Calculated properties

- tetragonal Sc₄CoCu₃ [P4/mmm, tetragonal], -2.4% biaxial strain in the (001) plane: GGA-PBEsol strain along the (001) plane normal 3.003 %
- tetragonal U₂Rh₂Sn [P4/mbm, tetragonal], +3% biaxial strain in the (001) plane: GGA-PBEsol strain along the (001) plane normal -3.905 %
- CoPt6Sn [P4/mmm], +1% biaxial strain in the (001) plane: GGA-PBEsol strain along the (001) plane normal -1.354 %
- V5Ga4 [I4/mmm], +0.75% biaxial strain in the (001) plane: r2SCAN meta-GGA strain along the (001) plane normal -0.888 %
- Sb4Ta2O11 [P-1], +1.5% biaxial strain in the (001) plane: r2SCAN meta-GGA strain along the (001) plane normal -0.827 %
- BaMn2Ge2 [I4/mmm], -1% biaxial strain in the (001) plane: GGA-PBEsol strain along the (001) plane normal 1.460 %
- tetragonal Pb₂CdSSe₂ [I4mm, tetragonal], +0.8% biaxial strain in the (001) plane: r2SCAN meta-GGA strain along the (001) plane normal -0.317 %
- tetragonal Ta₇Mo [P4/mmm, tetragonal], +2% biaxial strain in the (001) plane: r2SCAN meta-GGA strain along the (001) plane normal -2.334 %